Computed values

SrCaPtAl [R3m]
functional: TM
DOS near E_F (about ±0.2 eV): 0.775 states/eV per atom
Fermi velocity averaged over the Fermi surface: 4.347 10⁵ m/s

LaScPd2 [P4/mmm], (110) surface, 4.8 Å film
functional: HSE06
DOS near E_F (about ±0.2 eV): 0.574 states/eV per atom

MgSc3Ni2 [P4/mmm], (101) surface, 9.1 Å film
functional: PBEsol
DOS near E_F (about ±0.2 eV): 0.977 states/eV per atom

Cu5 In1 [P-62m], (10-10) surface, thickness t = 11.9 Å
functional: PBEsol
remark: doubtful
DOS near E_F (about ±0.2 eV): 0.426 states/eV per atom

Ga1 Pt3 [I4/mcm]
functional: LDA
DOS near E_F (about ±0.2 eV): 0.542 states/eV per atom

Ba1 Ni2 Si1 [P63/mmc], (11-20) surface, thickness t = 10.0 Å
functional: OFR2
remark: doubtful
DOS near E_F (about ±0.2 eV): 0.739 states/eV per atom

C2 W1 Y1 [Pnma], (110) surface, thickness t = 5.8 Å
functional: WC
DOS near E_F (about ±0.2 eV): 0.363 states/eV per atom

MgAgAs-type ErPtSb, (110) surface, thickness t = 4.6 Å
functional: PBEsol
DOS near E_F (about ±0.2 eV): 2.839 states/eV per atom
spin polarization near the Fermi level: -81.27 %
maximum atom-resolved spin moment: 2.487 μ_B

Pt5 Zn4 Zr1 [P4/mmm], (110) surface, thickness t = 4.1 Å
functional: PBEsol
remark: doubtful
DOS near E_F (about ±0.2 eV): 0.487 states/eV per atom

C5 Hf4 V1, thin (001)-oriented layer, thickness ≈ 11 Å, indexed as {100} in the underlying cubic cell, Si substituted for the outermost C
functional: HSE06
remark: doubtful
DOS near E_F (about ±0.2 eV): 0.364 states/eV per atom

BaPd2P4 [I4/mmm], (100) surface, 13.6 Å film
functional: rVV10
DOS near E_F (about ±0.2 eV): 0.209 states/eV per atom

Ag3 Al2 Au8 [Cmmm], (010) surface, thickness t = 22.4 Å
functional: HSE06
DOS near E_F (about ±0.2 eV): 0.267 states/eV per atom

Al1 Co6 Ga5 [Cmmm], (010) surface, thickness t = 18.1 Å
functional: r2SCAN
DOS near E_F (about ±0.2 eV): 0.508 states/eV per atom

Nb2CuSi2 [Immm], (100) surface, 5.5 Å film
functional: r2SCAN+SOC
DOS near E_F (about ±0.2 eV): 1.034 states/eV per atom

Br5 Cl1 Cs2 Ir1 [I4mm], (100) surface, thickness t = 14.7 Å
functional: LDA
DOS near E_F (about ±0.2 eV): 0.933 states/eV per atom
spin polarization near the Fermi level: -56.77 %
maximum atom-resolved spin moment: 0.569 μ_B

Hf2 Zn3, thin (001)-oriented layer, thickness of about 8 Å, with substitution of the outermost Zn by In
functional: PBEsol
DOS near E_F (about ±0.2 eV): 0.685 states/eV per atom